First-principles data

Calculations on O loss from CH3C(O)2CHC(CH3)O* to give acac* + O* on Rh(211) (acac: acetylacetonate) with harmonic transition-state theory on optB88-vdW//rev-vdW-DF2 (remark: the same calculation in rev-vdW-DF2 missed its lab check on barriers) yield a 200 °C forward rate constant, log10(k/s⁻¹) of 9.6, a 300 °C forward rate constant, log10(k/s⁻¹) of 10.2, a 400 °C forward rate constant, log10(k/s⁻¹) of 10.7 and a 300 °C reverse rate constant per site at unit coverages, log10(k/s⁻¹) of 0.4.
With harmonic transition-state theory on optB88-vdW//rev-vdW-DF2, we obtain for the reaction Ir(MeCp)(chd)* → Ir(chd)* + (MeCp)* on Ir(111) precovered with 3.7 NH per nm² (1.61 nm² cell, chd: 1,3-cyclohexadiene) (remark: the same calculation in rev-vdW-DF2 missed its lab check on clean surfaces' barriers; the search may have missed a lower arrangement of the layer; DFT didn't follow the whole path; may be too fast, as any rise to the separated fragments isn't counted) a 200 °C forward rate constant, log10(k/s⁻¹) of 1.9, a 300 °C forward rate constant, log10(k/s⁻¹) of 3.8 and a 400 °C forward rate constant, log10(k/s⁻¹) of 5.2.
Calculations on the reaction Al(CH3CH(CH2)CH3)3Br* → Al(CH3CH(CH2)CH3)3* + Br* on Al-terminated Al3Ta(110) with harmonic transition-state theory on optB88-vdW//rev-vdW-DF2 (remark: the same calculation in rev-vdW-DF2 missed its lab check on barriers) yield a 200 °C forward rate constant, log10(k/s⁻¹) of 7.9, a 300 °C forward rate constant, log10(k/s⁻¹) of 8.8, a 400 °C forward rate constant, log10(k/s⁻¹) of 9.3 and a 300 °C reverse rate constant per site at unit coverages, log10(k/s⁻¹) of 10.3.
Calculations on the reaction MoH* + H* → Mo* + H2* on Mo/N-terminated β-Mo2N(001) with harmonic transition-state theory on optB88-vdW//rev-vdW-DF2 (remark: the same calculation in rev-vdW-DF2 missed its lab check on barriers; only an estimate, as no saddle converged) yield a log10 of the forward rate constant in s⁻¹ at 200 °C, per site at unit coverages of 2.2, a log10 of the forward rate constant in s⁻¹ at 300 °C, per site at unit coverages of 4.1, a log10 of the forward rate constant in s⁻¹ at 400 °C, per site at unit coverages of 5.4 and a 300 °C reverse rate constant per site at unit coverages, log10(k/s⁻¹) of 8.9.